Compound	Space group	System	Theory	Result
Hf2ZrNi	P4/mmm	-	PBEsol+DMFT	largest lasting moment of a d shell in the paramagnet 0.081 μB; largest instantaneous moment of a d shell 1.041 μB; mass enhancement of the quasiparticles 1.079
α-Sr₂VO₄	-	Ga atom occupying a vanadium lattice site (Ga(V)), 1 out of 5	PBEsol+DMFT	largest lasting moment of a d shell in the paramagnet 0.574 μB; largest instantaneous moment of a d shell 1.519 μB
NbCo4Ni	F-43m	-	PBEsol+DMFT	largest lasting moment of a d shell in the paramagnet 0.507 μB; largest instantaneous moment of a d shell 1.756 μB
Ti₃Zn₂O	P4₁32, cubic	-	PBEsol+DMFT	largest lasting moment of a d shell in the paramagnet 0.311 μB; largest instantaneous moment of a d shell 1.667 μB
V2MoMn	-	(110) film, about 8 Å thick	PBEsol+DMFT	largest lasting moment of a d shell in the paramagnet 0.582 μB; largest instantaneous moment of a d shell 2.164 μB; mass enhancement of the quasiparticles 1.364
Nb₂RhCo	P4/mmm, tetragonal	neutral Nb on the Co site (Nb(Co)), 32-site supercell	PBEsol+DMFT	largest lasting moment of a d shell in the paramagnet 0.275 μB; largest instantaneous moment of a d shell 1.736 μB
TiTaIr2	P4/mmm	(110) surface, 4.1 Å film	PBEsol+DMFT	largest lasting moment of a d shell in the paramagnet 0.081 μB; largest instantaneous moment of a d shell 1.552 μB; mass enhancement of the quasiparticles 1.042
MnPt₂Se₆	C2/m, monoclinic	-	PBEsol+DMFT	largest lasting moment of a d shell in the paramagnet 3.421 μB; largest instantaneous moment of a d shell 3.626 μB
RuIrO4	Cmmm	(010) surface, 6.3 Å film	PBEsol+DMFT	largest lasting moment of a d shell in the paramagnet 0.356 μB; largest instantaneous moment of a d shell 1.478 μB; mass enhancement of the quasiparticles 1.288
Ta2WMo3N4	P4mm	C substituting for N (site 2 of 4), 1 in 16	PBEsol+DMFT	largest lasting moment of a d shell in the paramagnet 0.097 μB; largest instantaneous moment of a d shell 1.720 μB
Zr₂Nb(001) slab	P4/nmm, tetragonal	11.3 Å slab	PBEsol+DMFT	largest lasting moment of a d shell in the paramagnet 0.132 μB; largest instantaneous moment of a d shell 1.752 μB; mass enhancement of the quasiparticles 1.040
HfMn₈Al₃	P3m1, trigonal	-	PBEsol+DMFT	largest lasting moment of a d shell in the paramagnet 1.345 μB; largest instantaneous moment of a d shell 2.424 μB
Cr2GaSe4	Fd-3m	neutral Ga vacancy, 28-atom cell	PBEsol+DMFT	largest lasting moment of a d shell in the paramagnet 3.289 μB; largest instantaneous moment of a d shell 3.501 μB